DFT results

Task: estimate the r²SCAN+rVV10 result for an unsupported 5-cation-layer HfO2 (111) slab cleaved from the centrosymmetric orthorhombic Pbcn phase (2 oxygen per 48 Å² of each face exchanged for 2 fluorine apiece, indices for lattice parameters 4.9, 5.7 and 5.2 Å) (remark: the same calculation in HSE06 missed its lab check; the k-mesh can miss a band edge).
Answer: depth of the bulk valence band maximum below the average of the two surface vacuum levels 9.19 eV

Task: estimate the RPBE + transition-state theory with r²SCAN vibrations result for Pt on Al's site paired with one Al vacancy in Pt2Al3 [P-3m1] (remark: the same calculation in r2SCAN missed its lab check on diffusion in compounds; its lowest form is 2 × Al vacancy plus Pt interstitial; a lower path may exist).
Answer: log10 Dd ∥ c (defect diffusivity in cm²/s, T = 300 °C) -11.7

Q: What does r²SCAN+rVV10//rev-vdW-DF2 give for the reaction CH3NCH(a) → CH3NC(a) + H(a) on RhSi(011) in the MnP structure with Si termination (axes b < a < c) (remark: not checked against measurements)?
A: The energy of reaction with all species adsorbed separately is 0.73 eV.

Q: What does r²SCAN+rVV10 give for one HCl molecule in amorphous SiOCN with 11% H (modelled as Si40O40N18C10H14) (at one cell's lowest site, centred 3.17 Å from the nearest atom of the undisturbed glass, closest contact H to N 1.87 Å) (remark: not checked against measurements; the glass is a bond-switching model; for the intact gas, which may also react with the glass)?
A: The E_sol (vs. free gas, < 0 if bound) is -0.58 eV and the zero-point vibrational energy (ZPVE) correction to the solution energy is 0.05 eV.

Task: estimate the HISS result for a single F-for-O substitution in an amorphous InGaZnO4 model obtained by cooling at 270 K ps⁻¹ (threefold O site in the pristine host, with Zn at 1.93 Å and In at 2.06 and 2.13 Å) (remark: a learned potential made the glass; not checked against measurements; one site in one model).
Answer: transition level ε(-/+) measured down from the CBM -0.89 eV

Task: estimate the transition-state theory on optB88-vdW//r²SCAN+rVV10 result for the reaction HCOOH → CH2O2(CH3)* (in which the surface's Si-C bond parts, with what it took from the surface in brackets) on methylated amorphous SiO2 with 2.8 Si-CH3/nm² and 1.4 OH/nm² (model of SiOCH) (surface cell area 1.45 nm², p = 10 Pa) (remark: r2SCAN+rVV10 missed its lab check on sticking probabilities; one patch of a glass that a learned potential made; the slab may have a lower form; with estimated vibrations).
Answer: log10 of the rate constant from the adsorbed state in s⁻¹ at 250 °C -19.4

Task: estimate the rev-vdW-DF2//r²SCAN+rVV10 result for the reaction O-H* + HfCl4 → O-HfCl3* + HCl (first ligand exchange) on hydroxylated wurtzite ZnO(0001) with 5.6 bridging OH/nm² (A = 1.08 nm² per surface cell) (remark: not checked against measurements; a more strongly bound state lies off this path; the polar slab has an unscreened field).
Answer: pre-reaction adsorption energy, negative when bound -3.20 eV

Task: estimate the rev-vdW-DF2 result for Ir(CH2CHCH2)* on Al/Ir-terminated IrAl(110).
Answer: sum of net atomic Bader charges over the adsorbate -0.75 e, adsorption-induced work function shift Δφ for a surface area of 1.02 nm² per adsorbate -0.66 eV and maximum harmonic vibrational wavenumber of the adsorbate 3106 cm^-1

Q: What does r²SCAN+rVV10 give for a surface Ru atom (bonded to H and 9 Ru; level with the adsorbate-free surface's top heavy atom; one of 2 alike) beside the adsorbed product of the step C5H5* → C5H4* + H* (earlier: Cp is adsorbed alone) on bare Ru(0001) slab (adsorbate coverage of 0.99 per nm²) (remark: the product may have lower forms)?
A: The Ru-H bond distance is 1.93 angstrom, the length of the shortest ruthenium–ruthenium bond is 2.59 angstrom and the longest Ru-Ru bond distance is 2.73 angstrom.

Q: What does r²SCAN-D4//ωB97X-D3(BJ) give for gaseous Fe(C6H6) (name: (benzene)iron) (remark: not checked against measurements)?
A: The first vertical ionization energy is 6.29 eV and the EA_v is 0.55 eV.

Task: estimate the r²SCAN result for an O atom (bonded to 1 In, 1 Ga and 2 Zn; 3.31 Å from the defect) at interstitial H (charge -1; as H on metal; nearest metals Zn at 1.6 Å, In at 1.9 Å, In at 3.0 Å, Zn at 3.3 Å and Zn at 3.3 Å) in amorphous In-Ga-Zn-O (In:Ga:Zn = 2:2:1) (remark: such values missed their lab check; a learned potential made the glass; usually not the lowest form at this charge; includes a lasting rearrangement of the glass).
Answer: C_Q(¹⁷O) 2.44 MHz and ηQ 0.87

Q: What does HSE06-D3(BJ)//r²SCAN+rVV10 give for the reaction Cd* + F* + Hhfac(g) → Cd(hfac)* + HF(g) at a top Cd atom (originally bonded to 7 F) on CdF2(111) (1.50 nm² cell) (remark: not checked against measurements)?
A: The reaction energy of ligand uptake is -0.06 eV.

Task: estimate the LDA result for wurtzite-type AlN with gadolinium substituted on 8.33% of the cation sites ((0001) growth plane, -3% biaxial strain, disorder represented by a single quasi-random Al44Gd4N48 supercell) (remark: not checked against measurements).
Answer: piezoelectrically stiffened longitudinal sound velocity along the c axis 9.91 km s⁻¹

Task: estimate the scalar-relativistic LDA result for the hydrogen–palladium neutral-atom pair in isolation (pair energy minus the sum of the isolated-atom energies, lowest state found) (remark: not checked against measurements).
Answer: interatomic potential energy U(r) at r = 1.2 Å -1.625 eV and interatomic potential energy U(r) at r = 1.3 Å -2.517 eV

Q: What does transition-state theory on RPBE//r²SCAN+rVV10 give for the reaction Sn (second layer) + Si (top layer) → Sn (top layer) + Si (second layer) (direct exchange between the top two layers; the two bonded atoms swap places directly, with no adatom or vacancy to help) on H-covered Si(001)-2×1, strained by +3.0% in its plane (2.51 nm² cell) (remark: not checked against measurements)?
A: The log₁₀ of the first-order rate constant for barrier crossing at 400 °C, in s⁻¹ is -7.4, the log₁₀ of the first-order rate constant for barrier crossing at 600 °C, in s⁻¹ is -2.4, the log₁₀ of the first-order rate constant for barrier crossing at 800 °C, in s⁻¹ is 0.7 and the log₁₀ of the first-order rate constant for barrier crossing at 1000 °C, in s⁻¹ is 2.8.

Task: estimate the optB88-vdW//rev-vdW-DF2 result for Ir(111) with adsorbed CH2CF2 (remark: the same calculation in rev-vdW-DF2 missed its lab check).
Answer: surface binding energy of the adsorbate, Eb (negative if bound) -1.45 eV and E_f [CH4(g)/HF(g)/H2(g) reference] 2.22 eV

Q: What does ωB97X-D3(BJ) give for gaseous RhBr(CO)2⁺ (doublet, cation of: bromodicarbonylrhodium)?
A: The Hirshfeld charge on Rh is 0.56 e, the Hirshfeld charge on Br is 0.04 e, the lowest CO ligand charge (Hirshfeld) is 0.20 e, the most positive Hirshfeld charge on a single CO ligand is 0.21 e, the Rh Hirshfeld spin population is 0.74 and the Br Hirshfeld spin population is 0.24.

Q: What does PBE0-D3(BJ)//ωB97X-D3(BJ) give for the gas-phase dissociation InHMe → InH + CH3 (remark: not checked against measurements)?
A: The energy required to break the bond at T = 0 K is 1.15 eV.

Task: estimate the r²SCAN+rVV10 result for Ti-alloyed polar Pca2₁ ZrO2 with Ti on 12.5% of cation sites ((111) growth plane, +2% biaxial strain, disorder represented by a single quasi-random Zr28Ti4O64 supercell) (remark: not checked against measurements; the polar phase is strongly distorted).
Answer: lattice constant a 5.336 angstrom, lattice constant b 5.049 angstrom and lattice parameter c 5.083 angstrom

Q: What does r²SCAN on r²SCAN+rVV10 geometries give for a surface Ti atom (bonded to 8 Si, and to Cl of the adsorbate; level with the adsorbate-free surface's top heavy atom; one of 3 alike) beside reacted SiHCl3 (split into Cl2HSi (on Si and Ti) and Cl (on Ti)) on bare TiSi2 (001) substrate (C54 phase) (adsorbate coverage of 0.64 per nm²) (remark: the thin slab distorts; the surface is metastable, as it has a lower form; other products may be lower)?
A: The ground-state QTAIM charge of Ti is 1.28 e, the net Bader charge of the core-ionized titanium atom, core-hole charge included is 0.88 e and the spread of the Ti 2p3/2 initial-state shifts across like atoms (highest minus lowest) is 0.24 eV.

Task: estimate the optB88-vdW//rev-vdW-DF2 result for the surface reaction Ir(C2H4)2(a) → Ir(C2H4)(a) + C2H4(a) over Si-terminated IrSi(011) (axes b < a < c) (remark: this method puts whole depositions too far uphill).
Answer: energy of reaction with all species adsorbed separately 0.09 eV

Task: estimate the PBEsol result for the anatase polymorph of TiO2 with 1 Y and 1 Ta incorporated substitutionally at Ti sites for every 8 formula units (minimum-energy configuration among those examined, symmetry P1, at zero applied stress, ideal anatase axes ordered a ≤ b) (remark: the same calculation in PBEsol on the r2SCAN+rVV10 structure missed its lab check).
Answer: aa component of the electronic dielectric tensor 6.12, ε^∞_bb 5.93 and ε∞ (E ∥ c) 5.45

Task: estimate the r²SCAN result for an O atom (bonded to 1 In and 2 Ga; 3.44 Å from the defect) at an O vacancy holding one H (charge +1; as H on metal; the missing O was bonded to 1 In and 2 Ga; nearest metals Ga at 1.8 Å, Ga at 2.2 Å, In at 2.3 Å, In at 3.2 Å and Ga at 3.2 Å) in a-In-Ga-O (cation ratio In:Ga = 3:1) (remark: not checked against measurements; a learned potential made the glass; without the cell's charged background, about 0.2 eV higher per unit of positive charge; with the core hole its sign may differ).
Answer: initial-state O 1s core-level binding energy shift relative to the O average in the defect-free film -0.31 eV and initial-state oxygen 1s core-electron binding energy minus that of the same atom without the defect -0.01 eV

Task: estimate the rev-vdW-DF2 result for an ordered monolayer of the phosphonic acid C11H25O4P (R-PO(OH)2 → RPO3H* + ½ H2, R = 11-hydroxyundecyl) on bare W(110) (4.72 molecules per nm², 1 per cell) (remark: this kind of calculation missed its lab check; such changes were mostly too negative).
Answer: ΔΦ -3.46 eV

Task: estimate the ωB97X-D3(BJ) result for gaseous Cu(N2)⁺ (singlet, cation of: (dinitrogen)copper).
Answer: E_ZPE 0.201 eV

Q: What does PBE0-D3(BJ)//ωB97X-D3(BJ) give for the gas-phase electron-impact dissociative ionization WOCl2 + e⁻ → O⁺ + WCl2 + 2e⁻ (remark: not checked against measurements; a ground state's spin is unsure)?
A: The reaction threshold energy from thermochemistry at 0 K is 21.32 eV.

Task: estimate the binary-encounter-Bethe (BEB) theory on Hartree-Fock orbitals with an ωB97M-V threshold result for gaseous PtBr4 (name: platinum tetrabromide) (remark: not checked against measurements; Hartree-Fock's electronic state may differ from DFT's; a ground state's spin is unsure).
Answer: k_ion (Maxwellian electrons, kBT = 2 eV) 5.8e-16 m³/s, k_ion (Maxwellian electrons, kBT = 3 eV) 4.8e-15 m³/s, k_ion (Maxwellian electrons, kBT = 5 eV) 3e-14 m³/s and k_ion (Maxwellian electrons, kBT = 10 eV) 1.5e-13 m³/s

Q: What does r²SCAN + Boltzmann transport give for YAu2Si2 [I4/mmm] (remark: this method missed its lab check)?
A: The electrical resistivity due to phonon scattering at 295 K, current along a is 18.7 uOhm cm, the electron-phonon resistivity at 295 K along [001] is 17.5 uOhm cm and the directionally averaged electron-phonon resistivity at 295 K is 18.3 uOhm cm.

Task: estimate the r²SCAN result for an O atom (bonded to 3 In and 1 Zn; 2.66 Å from the defect) at an O vacancy (charge +2; the missing O was bonded to 2 In and 1 Zn; nearest metals In at 2.2 Å, Zn at 2.4 Å, In at 2.4 Å, In at 3.1 Å and Zn at 3.2 Å) in amorphous In-Ga-Zn-O (In:Ga:Zn = 2:1:1) (remark: not checked against measurements; a learned potential made the glass; without the cell's charged background, about 0.2 eV higher per unit of positive charge; with the core hole its sign may differ).
Answer: initial-state O 1s core-level binding energy shift relative to the O average in the defect-free film 0.12 eV and initial-state oxygen 1s core-electron binding energy minus that of the same atom without the defect 0.20 eV

Task: estimate the PBEsol result for the band of the symmetric P-H stretch of PH2 bonded to Si (one mode per cell) at the reacting site after the step PH3(g) → PH2* + H* (at an adatom and the nearest rest atom (bare Si and bare Si)) on clean Si(111)-2×2 with adatoms (in-plane cell area of 1.5 nm²) (remark: the product may have lower forms).
Answer: average length of the bonds undergoing the stretching vibration 1.438 angstrom

Task: estimate the r²SCAN+rVV10 result for tetragonal (P42/nmc) ZrO2 with Si on 6.25% of the cation sites (clamped to the polar phase's (111) plane at -2% biaxial strain, in its own lowest orientation, one quasi-random Zr30Si2O64 cell) (remark: not checked against measurements).
Answer: theoretical bandgap (counting any defect levels) 4.6 eV

Q: What does optB88-vdW//rev-vdW-DF2 give for the reaction Ti(CH3NCH2)(N(CH3)2)* → Ti(N(CH3)2)* + CH3NCH2* on Al-terminated γ-TiAl(110) (remark: this method puts whole depositions too far uphill)?
A: The energy of reaction with all species adsorbed separately is 1.15 eV.